| Compound | Space group | Case | Theory | Remark | Result |
|---|---|---|---|---|---|
| amorphous In-Ga-Zn oxide (In:Ga:Zn = 5:1:6) | - | O atom (neighbours Zn at 1.95 Å (which has 4 O), In at 2.14 Å (5 O), In at 2.14 Å (4 O); 2.79 Å from the defect) at an O vacancy holding one H (charge 0; as H on metal; the missing O was bonded to 3 In and 1 Zn; nearest metals Zn at 1.9 Å, In at 2.5 Å, Zn at 2.6 Å, In at 2.6 Å and In at 2.8 Å) | LAK on r2SCAN geometries | a learned potential made the glass; the structure isn't a minimum in HSE06; it may ionize in a larger cell; this form is never the stable one in HSE06 | spin-up minus spin-down s-electron count in the atomic PAW sphere 0.006 electrons; p spin population ρp inside the atom's PAW sphere 0.069 electrons |
| GaAl₇N₈ | Cm | interstitial boron (Bᵢ), ordered alloy, chemical potentials referenced to the elemental phases | HSE06 | a lower state may be missing; not checked against measurements | formation energy with the Fermi level at midgap 4.92 eV; stable charge state q at midgap EF 2 e; formation energy at the VBM for charge state +3 -2.72 eV; formation energy at the VBM for charge state +2 -0.30 eV; formation energy at the VBM for charge state +1 2.51 eV; formation energy at the VBM for charge state 0 6.13 eV |
| the reaction RuO(Me-amd)* → Ru(Me-amd)* + O* on Ru(10-15) | - | Me-amd: N,N'-dimethylacetamidinate | harmonic transition-state theory on optB88-vdW//rev-vdW-DF2 | the same calculation in rev-vdW-DF2 missed its lab check on barriers | log10 of the forward rate constant in s⁻¹ at 200 °C 6.6; log10 of the forward rate constant in s⁻¹ at 300 °C 7.7; log10 of the forward rate constant in s⁻¹ at 400 °C 8.5; log10 of the reverse rate constant in s⁻¹ at 300 °C, per site at unit coverages 4.3 |
| gas-phase dissociation HfCpH3 → HfCpH2 + H | - | - | PBE0-D3(BJ)//ωB97X-D3(BJ) | not checked against measurements | BDE(0 K) 3.22 eV |
| bare (111)-oriented rhodium surface | - | C atom (bonded to O and Co, and to Rh of the surface; one of 2 alike) of intact adsorbed dicobalt hexacarbonyl tert-butylacetylene, surface coverage 1.01 nm⁻² | r2SCAN on r2SCAN+rVV10 geometries | at best metastable, as a reacted form is lower | C Bader charge (ground state) 0.77 e; Bader charge of C with the core hole (hole charge included) 0.07 e; extra electrons in the adsorbate's Bader volumes with the core hole relative to the ground state (overestimate of charge transfer) 1.07 |
| β-Si3N4(0001) with 6.0 NH2 and 6.0 NH per nm² | - | surface N atom (bonded to 2 H and Si, and to Al of the adsorbate; donating an H bond to N; level with the adsorbate-free surface's top heavy atom; one of 2 alike) beside the adsorbed product of the step N-AlEt2* + NH3 → N-AlEt(NH2)* + C2H6 (earlier: AlEt3 monomer binds at N-H and loses Et as C2H6), coverage 0.67 per nm² | r2SCAN on r2SCAN+rVV10 geometries | the product may have lower forms | N Bader charge (ground state) -1.66 e; Bader charge of N with the core hole (hole charge included) -1.47 e; CLS_max − CLS_min for N 1s over like atoms (initial state) 0.21 eV |
| amorphous In-Ga-Zn oxide (In:Ga:Zn = 4:2:3) | - | O atom (bonded to 3 In and 1 Zn; 2.86 Å from the defect) at interstitial H (charge -1; as a hydroxyl; nearest metals Zn at 2.4 Å, Zn at 2.6 Å, Ga at 2.7 Å, In at 2.8 Å and In at 2.8 Å) | HSE06 on r2SCAN geometries | such values missed their lab check; a learned potential made the glass; metals trap two of the electrons, and in HSE06 such forms are almost never as stable as charge +1 | ¹⁷O NMR quadrupolar coupling parameter C_Q 2.49 MHz |
| the aqueous cleavage of the Si-O bond of Si(OH)3-OSiH3 (a cluster model of SiO2) by two HF | - | 3 further explicit waters, etchant at 1 mol/L, its parts already together, associative path | ωB97M-V/SMD//B3LYP-D4 | this method missed its lab check | Gibbs free energy of the reactant complex relative to the separated reactants at 25 °C 21.9 kJ/mol; ΔG_TS1 referenced to the separate reactants (Si–F bond making and H transfer, T = 25 °C) 57.1 kJ/mol; Gibbs free energy of the first intermediate (adduct) relative to the separated reactants at 25 °C 43.0 kJ/mol; ΔG(separated reactants → TS2) at 25 °C with 3 H transfers in TS2 48.8 kJ/mol; ΔG(separated reactants → adduct Int2) at 25 °C 40.9 kJ/mol; relative free energy of the product complex (PC) at 25 °C, with the sum of the isolated reactants set to zero 11.0 kJ/mol |
| step N₂H₄* + O* → NH₂NH* + OH* on Mo(110) with a preadsorbed O coverage of 6.2 nm⁻² | - | surface cell area 1.12 nm² | RPBE//rev-vdW-DF2 | not checked against measurements | reaction energy with each species adsorbed separately -0.48 eV |
| the reaction cyclo[C(CH2CH3)(SiI3)CHCHCHCH]* → cyclo[C(CH2CH3)(SiI2)CHCHCHCH]* + I* on Ni-terminated δ-Ni2Si(100) (axes b < a < c) | - | - | r2SCAN+rVV10//rev-vdW-DF2 | the same calculation in rev-vdW-DF2 missed its lab check | activation energy (Ea) relative to the adsorbed reactant state 0.42 eV; ETS relative to the gas-phase reactant -1.92 eV |
| amorphous InGaZnO₄ (a-InGaZnO₄) | - | O atom (bonded to 2 In and 2 Zn; 3.04 Å from the defect) at interstitial H (charge -1; as a hydroxyl; nearest metals Zn at 2.2 Å, Ga at 2.2 Å, Ga at 2.6 Å, Zn at 2.8 Å and In at 3.1 Å) | r2SCAN | not checked against measurements; a learned potential made the glass; metals trap two of the electrons, and in HSE06 such forms are almost never as stable as charge +1; includes a lasting rearrangement of the glass; without the cell's charged background, about 0.2 eV higher per unit of positive charge; with the core hole its sign may differ | initial-state contribution to the O 1s binding energy shift from the average over O atoms in the defect-free film 0.22 eV; O 1s BE shift (initial state only, same atom, defective minus pristine) -0.22 eV |
| electron-induced heterolytic cleavage HOBr → OH⁺ + Br⁻ in the gas phase | - | - | r2SCAN-D4//ωB97X-D3(BJ) | not checked against measurements | thermochemical reaction threshold ΔE(0 K) 11.71 eV |
| hydroxylated (101) surface of α-cristobalite SiO₂, 4.9 OH nm⁻², all single silanols | - | reaction O-Zr(C5H5)(NMe2)2* + NH3 → O-Zr(C5H5)(NH2)(NMe2)* + HNMe2 (co-reactant's ligand exchange; following O-H* + ZrCp(NMe2)3 → O-Zr(C5H5)(NMe2)2* + HNMe2; the grafted Zr is bonded to one O of the surface), 1.63 nm² surface cell | HSE06-D3(BJ)//r2SCAN+rVV10 | not checked against measurements | reactant adsorption energy (negative if bound) -0.71 eV; reaction energy from separated reactants to separated products, best site found 0.08 eV |
| gas-phase reaction AlH2I → AlH2 + I | - | - | a collision-limit estimate on r2SCAN-D4//PBE0-D3(BJ) | not checked against measurements | upper bound on log10(k∞/s⁻¹) at 200 °C -21.6; upper bound on log10(k∞/s⁻¹) at 300 °C -15.0; upper bound on log10(k∞/s⁻¹) at 400 °C -10.4 |
| wurtzite-type AlN | - | (0001)-oriented film at +1% biaxial strain, lowest unconstrained polarization-switching path found for 48 formula units | r2SCAN+rVV10 | not checked against measurements | ferroelectric switching barrier 91.8 meV per formula unit |
| F adatom on W(110) | - | 1.8 F atoms per nm², energetically preferred site | BEEF-vdW on rescaled rev-vdW-DF2 geometries | the same calculation in rev-vdW-DF2 missed its lab check on pure metals | adsorption energy (F taken from gaseous HF minus ½ H2, negative if exothermic) -1.17 eV |
| C–F bond cleavage in chemisorbed CF, leaving C and F adatoms on Cu(111) | - | - | optB88-vdW//rev-vdW-DF2 | the same calculation in rev-vdW-DF2 missed its lab check | activation energy (Ea) relative to the adsorbed reactant state 1.70 eV |
| clean TiN(100) | - | inhibitor layer of acetylacetone (enol) (bound by Hacac → C5H7O2* + ½ H2), 1.78 nm² supercell | optB88-vdW//r2SCAN+rVV10 | r2SCAN+rVV10 missed its lab check on layers' densities and losses; its electronic state is in doubt | ΔE_rxn per added molecule, 0 → 0.6 nm⁻² -2.12 eV; ΔE_rxn per added molecule, 0.6 → 1.1 nm⁻² -2.32 eV; ΔE_rxn per added molecule, 1.1 → 1.7 nm⁻² -2.43 eV; ΔE_rxn per added molecule, 1.7 → 2.2 nm⁻² -2.41 eV; ΔE_rxn per added molecule, 2.2 → 2.8 nm⁻² -2.37 eV; ΔE_rxn per added molecule, 2.8 → 3.4 nm⁻² -1.87 eV |
| titanium–lead neutral-atom pair in isolation | - | head-on impact, CM-frame energies, lowest electronic state obtained | scalar-relativistic Hartree-Fock | not checked against measurements; lacks spin-orbit coupling, which matters here | classical turning point at 1 eV 2.289 Å; classical turning point at 3 eV 2.118 Å; classical turning point at 10 eV 1.819 Å; classical turning point at 30 eV 1.507 Å; classical turning point at 100 eV 1.177 Å |
| initially clean NiSi(010) (Pnma setting, b the shortest axis) after adsorption of 14.2 Cl/nm² | - | 1.13 nm² surface cell | r2SCAN+rVV10 | a rebuilt layer, which a real surface needn't reach; the starting surface has a lower form | mean QTAIM (Bader) atomic charge in the starting surface, surface Si subsequently bonded to 1 added Cl 0.29 e; mean net atomic charge (Bader) after modification, surface Si with 1 added Cl neighbors 0.99 e; mean bond distance ⟨r⟩ before surface treatment for the surviving backbonds to Ni and Si of a surface Si atom to which the treatment attaches 1 Cl 2.378 Å; modified-surface average length of uncleaved back bonds to nickel and silicon, for surface silicon bound to 1 of the introduced chlorine atoms 2.398 Å |
| the gas-phase reaction AsI → As + I | - | - | PBE0-D3(BJ) | - | d_reactant(As-I), leaving ligand 2.486 Å; total Wiberg-Mayer bond index to the leaving ligand 1.29; k_rel (relaxed force constant) of the bond undergoing dissociation 189 N/m; Bader charge of the leaving ligand in the reactant -0.21 e; electronic dissociation energy with fragments kept at their geometries in the reactant 241 kJ/mol |
| Ti-terminated C49 TiSi2(010) / 4 atomic planes of hcp Ru(0001) / Ti-terminated C49 TiSi2(010) junction | - | written from the bottom layer up, lattice-matched with 6:12:6 surface cells, strains up to 2.4%, close-packed rows misoriented by 13° at the lower interface and 13° at the upper | r2SCAN + Landauer transport | this method missed its lab check on sharp joins of pure metals; an idealized interface | AR 11.4 fΩ m²; mean electron reflectivity 71.2 %; ballistic Landauer conductance per unit area 0.06233 ×10¹⁵ S/m² |
| the fcc Cu(111) / Y-terminated C15 Al2Y(111) junction | - | listed from the bottom up, matched at 19:4 surface cells, strained by up to 0.4%, each crystal's close-packed rows turned from the last one's by 23° | RPBE | the same calculation in r2SCAN missed its lab check; an idealized interface | Wad (Al₂Y on Cu) 2.08 J m⁻² |
| bare RuAl(110) | - | In atom (bonded to 3 C, and to Al and 2 Ru of the surface) of intact adsorbed InMe3, coverage 1.00 per nm² | r2SCAN ΔSCF on r2SCAN+rVV10 geometries | its lab check passed, but had no case like this; its calibration, in a metal, may not carry over; at best metastable, as a reacted form is lower | In 3d5/2 core-level binding energy relative to EF (calibrated against one experimental peak) 443.60 eV |
| a free-standing (101) film of 5 cation layers cut from tetragonal (P42/nmc) Hf0.5Zr0.5O2 | - | indexed on a 3.6 × 3.6 × 5.2 Å cell, Hf and Zr in alternate planes, 1×2 cell, bare | one-shot HSE06 on r2SCAN+rVV10 orbitals and geometries | not checked against measurements | specific surface energy (mean of both faces) 1.14 J m⁻²; relative energy ΔE referenced to monoclinic P21/c bulk 447.2 meV per cation; total energy of the corresponding bulk phase relative to the bulk m-phase (P21/c) 125.9 meV per cation |
| slab model of the orthorhombic Pca21 ZrO₂ (101) surface (free-standing, 8 cation layers) | - | polar along c, each face carrying 3 H₂O per 37 Å² cell, with 1 H⁺ fewer on the positive face and 1 more on the negative face | LDA on r2SCAN+rVV10 geometries | not checked against measurements | specific surface energy (mean of both faces, relative to the crystal and free H2O at 0 K) -0.44 J m⁻²; relative energy ΔE taking the bulk m-phase (P21/c) and isolated H₂O at 0 K as zero -86.9 meV per cation; total energy of the corresponding bulk phase relative to the bulk m-phase (P21/c) 40.1 meV per cation; energy change per cell on H₂O uptake, relative to the bare film (negative if favourable) -11.395 eV |
| rock salt AlN with Sr on 4.17% of the cation sites and Sn on 4.17% of the cation sites | - | stress-free, one quasi-random Al44Sr2Sn2N48 cell | PBEsol | not checked against measurements | a-axis lattice parameter 4.136 Å |
| V₃Co | Pm3̄n | relaxed using the r2SCAN functional | LAK | - | ballistic conductance per unit area across the (001) plane 0.495 ×10¹⁵ S/m²; ballistic conductance per unit area across the (110) plane 0.498 ×10¹⁵ S/m²; ballistic conductance per unit area across the (111) plane 0.512 ×10¹⁵ S/m² |
| Ge | - | oxygen at a substitutional site (O_Ge), at the measured lattice, charge -2, atom: Ge with 4 Ge at 2.48 to 3.19 Å and 1 O at 3.01 Å, 2.0 Å from the defect | r2SCAN | - | net Bader charge on Ge in the ground state 0.08 e; Δq_Bader(Ge) relative to the pristine bulk 0.08 e |
| one Bi atom on an ideal, vacancy-free GaSe ML membrane (freestanding) | - | - | r2SCAN+rVV10 | not checked against measurements; assumes that the spin changes freely | Eb for penetration through the sheet, from the landing site 2.54 eV |
| a-Ta₂O₅ slab with 4.7 surface OH per nm² | - | reaction O-H* + Ru(EtCp)2 → O-Ru(EtCp)* + EtCpH (Ru(EtCp)2 = bis(ethylcyclopentadienyl)ruthenium) at a full inhibitor layer of aniline (bound by aniline + OH* → C6H6N* + H2O; 3.9 per nm²), less one molecule per cell,, 1.27 nm² supercell | optB88-vdW//r2SCAN+rVV10 | not checked against measurements; crowded by its periodic images; from a constrained structure, not a true saddle; one patch of a glass that a learned potential made; the slab has a lower form | activation energy Ea referenced to the adsorbed state 1.01 eV |
| bare Co(0001) | - | reaction [C2H3O2]* + MoO2Cl2 → Cl* + [C2H3O2]MoO2Cl* at a full inhibitor layer of acetic acid (bound by AcOH → C2H3O2* + ½ H2; 6.8 per nm²), less one molecule per cell,, 1.47 nm² cell | rev-vdW-DF2//r2SCAN+rVV10 | not checked against measurements | ΔE_rxn (separated reactants → adsorbed products) -1.35 eV |